DFT results

With r²SCAN+rVV10, we obtain for Hf$_{0.5}$Zr$_{0.5}$O$_2$:Bi (Pca2₁, 12.5% cation-site substitution, 3.12% of O sites vacant for charge balance) (unstressed, disorder represented by a single Hf$_{14}$Zr$_{14}$Bi$_4$O$_{62}$ quasirandom cell) (remark: not checked against measurements) a Hill bulk modulus, B$_H$ of 174 GPa and an arithmetic mean of the Voigt and Reuss shear moduli of 83 GPa.

Calculations on Y,W-codoped polar orthorhombic ZrO$_2$ (Pca2₁) with 12.5% Y and 6.25% W on the cation sites (unstressed, disorder represented by a single Zr$_{26}$Y$_4$W$_2$O$_{64}$ quasirandom cell) with DFT (LDA) (remark: not checked against measurements) yield a Hill bulk modulus, B$_H$ of 203 GPa and an arithmetic mean of the Voigt and Reuss shear moduli of 99 GPa.

With DFT (LDA), we obtain for polar orthorhombic (Pca21) HfO2 with Ce on 12.5% of the cation sites, with the dopants clustered on neighbouring sites (stress-free, Hf28Ce4O64 cell) (remark: not checked against measurements) a Hill bulk modulus, B$_H$ of 233 GPa and an arithmetic mean of the Voigt and Reuss shear moduli of 109 GPa.

With DFT-r2SCAN, we obtain for HfO$_2$ in the polar orthorhombic Pca2_1 structure with Al replacing 3.12% and Gd replacing 3.12% of the cations, charge-balanced by vacancies on 1.56% of the O sites (unstressed, disorder represented by a single Hf$_{30}$AlGdO$_{63}$ quasirandom cell) (remark: not checked against measurements) a Hill bulk modulus, B$_H$ of 203 GPa and an arithmetic mean of the Voigt and Reuss shear moduli of 104 GPa.

With DFT (LDA), we obtain for HfO$_2$ in the polar orthorhombic Pca2_1 structure with Al replacing 6.25% and Ce replacing 3.12% of the cations, charge-balanced by vacancies on 1.56% of the O sites (unstressed, disorder represented by a single Hf$_{29}$Al$_2$CeO$_{63}$ quasirandom cell) (remark: not checked against measurements) a Hill bulk modulus, B$_H$ of 220 GPa and an arithmetic mean of the Voigt and Reuss shear moduli of 101 GPa.

With DFT-r2SCAN, we obtain for Hf$_{0.5}$Zr$_{0.5}$O$_2$ in the polar orthorhombic Pca2_1 structure with Al replacing 6.25% and Si replacing 3.12% of the cations, charge-balanced by vacancies on 1.56% of the O sites (unstressed, disorder represented by a single Zr$_{15}$Hf$_{14}$Al$_2$SiO$_{63}$ quasirandom cell) (remark: not checked against measurements; the polar phase is strongly distorted; uncertain, as one strain is very soft) a Hill bulk modulus, B$_H$ of 184 GPa and an arithmetic mean of the Voigt and Reuss shear moduli of 75 GPa.

With DFT-PBEsol, we obtain for polar orthorhombic (Pca21) Hf0.5Zr0.5O2 with Ca on 9.38% of the cation sites and compensating vacancies on 4.69% of the O sites (stress-free, one quasi-random Zr15Hf14Ca3O61 cell) (remark: not checked against measurements; a more distorted form of the stress-free polar phase is lower; uncertain, as one strain is very soft) a Hill bulk modulus, B$_H$ of 193 GPa and an arithmetic mean of the Voigt and Reuss shear moduli of 77 GPa.

With DFT (LDA), we obtain for polar orthorhombic (Pca21) ZrO2 with Ge on 3.12% of the cation sites and Ti on 3.12% of the cation sites (stress-free, one quasi-random Zr30GeTiO64 cell) (remark: not checked against measurements) a Hill bulk modulus, B$_H$ of 207 GPa and an arithmetic mean of the Voigt and Reuss shear moduli of 103 GPa.

Calculations on Ga,Nb-codoped polar orthorhombic HfO$_2$ (Pca2₁) with 12.5% Ga and 12.5% Nb on the cation sites (unstressed, disorder represented by a single Hf$_{24}$Ga$_4$Nb$_4$O$_{64}$ quasirandom cell) with r²SCAN+rVV10 (remark: not checked against measurements; uncertain, as one strain is very soft) yield a Hill bulk modulus, B$_H$ of 168 GPa and an arithmetic mean of the Voigt and Reuss shear moduli of 95 GPa.

Calculations on cation–anion codoped Pca2₁ ZrO$_2$ (Sc on 3.12% of cation sites, F on 1.56% of anion sites) (unstressed, disorder represented by a single Zr$_{31}$ScO$_{63}$F quasirandom cell) with DFT-HSE06 (remark: not checked against measurements) yield a Hill bulk modulus, B$_H$ of 207 GPa and an arithmetic mean of the Voigt and Reuss shear moduli of 108 GPa.

With r²SCAN+rVV10, we obtain for monoclinic P21/c ZrO$_2$ with 18.8% cation-site Sc doping and 4.69% of O sites vacant for charge compensation (unstressed, disorder represented by a single Zr$_{26}$Sc$_6$O$_{61}$ quasirandom cell) (remark: not checked against measurements) a Hill bulk modulus, B$_H$ of 187 GPa and an arithmetic mean of the Voigt and Reuss shear moduli of 86 GPa.

With r²SCAN+rVV10, we obtain for tetragonal (P42/nmc) ZrO2 with Sr on 3.12% of the cation sites and compensating vacancies on 1.56% of the O sites (stress-free, one quasi-random Zr31SrO63 cell) (remark: not checked against measurements) a Hill bulk modulus, B$_H$ of 187 GPa and an arithmetic mean of the Voigt and Reuss shear moduli of 68 GPa.